L12 Ru3Nb [Pm-3m], at a pressure of 10 GPa; DFT-PBEsol; density of states within about 0.2 eV of the Fermi energy 1.038 states/eV per atom; ⟨vF⟩ 5.192 10⁵ m/s
GeSc2Se4 [I-4m2]; DFT (LDA); formation energy -1.2 eV per atom
tungsten trioxide (WO3) [Pm-3m], +2% uniaxial deformation along [001]; GLLB-SC; calculated VBM–CBM gap 2.0 eV [expt.: unstrained WO3 (phase not stated): band gap 2.7 eV (indirect, approximate)]
Ga4SeS3 [Pm]; PBE+SOC; calculated direct band gap 2.087 eV
WSSe, sheet; DFT-PBEsol; mean in-plane stiffness (2D Young's modulus) 124.5 N/m
Sn3S2Se [P-3m1], at the lattice parameters of Pb3S2Se; DFT (LDA); bulk elastic modulus 46 GPa
intermetallic Fe2Pt3PdNi2 [Pmm2], -0.8% uniaxial deformation along [001]; DFT-PBE; density of states within about 0.2 eV of the Fermi energy 0.870 states/eV per atom; spin polarization near EF -51.43 %; maximum site-projected spin moment 3.133 μB
scandium aluminum nitride (Sc3Al2N5) [I4/mmm]; DFT-PBEsol; atomic volume 10 A^3/atom
iron selenide (FeSe) [P6_3/mmc], +1.5% uniaxial deformation along [1-100]; DFT (LDA); density of states within about 0.2 eV of the Fermi energy 1.098 states/eV per atom; ⟨vF⟩ 2.659 10⁵ m/s; spin polarization near EF -29.52 %; maximum site-projected spin moment 1.599 μB
chromium arsenate (CrAsO4) [Cmcm]; HSEsol (remark: not the ground state); magnetization M 0.5 Bohr magnetons per atom
Pt4SiGe3 [Pm]; DFT-r2SCAN; calculated VBM–CBM gap 0.0 eV
Mo4Se5Te3 [P3m1]; PET-OMat-S+D3(BJ) (machine-learned potential); lowest zone-centre optic mode frequency (negative when imaginary) 17.99 cm-1
scandium titanium bismuth oxide (Sc2TiBiO6) [R3], (11-20) biaxial strain, ε = +1.6%; DFT-PBEsol; magnetization M 0.1 Bohr magnetons per atom
In3SbAs2 [P3m1]; LAK; calculated VBM–CBM gap 0.0 eV
Zn5PbS3Se3 [Cm]; DFT-PBEsol; harmonic mean of the directional hole effective masses 0.640 m₀
indium gallium arsenide (InGaAs2) [Aem2], -1.5% uniaxial deformation along [001]; DFT-r2SCAN; a-axis length 8.390 Å; unit-cell edge length b 8.367 Å; length of lattice vector c 11.55 Å; ρ_calc 5.478 g/cm3; mean nearest-neighbor separation 2.496 Å; distance from gallium to the closest atom in its first coordination shell 2.452 Å